compound	method	remark	result
SrFI on WS2	r2SCAN+rVV10 with HSE06 band edges	this method failed a lab check: barrier for holes	hole barrier from the lower sheet into the upper 1.36 eV
Ru(10-10) covered by HoAs(100)	r2SCAN+rVV10	-	work of separation 3.21 J/m²; shortest distance across 2.38 Å; contact potential -0.863 eV
ZnTe(100) covered by VP(10-10)	r2SCAN+rVV10	-	shortest distance across 2.39 Å; interface dipole -0.579 eV
interface of GaAs0.375Sb0.625 with AlAs0.375Sb0.625 on InP(001)	HSE06 + spin-orbit coupling	-	electron barrier from the first layer into the second 0.332 eV; hole barrier from the first layer into the second 0.434 eV; computed first layer's gap 0.648 eV; computed second layer's gap 1.41 eV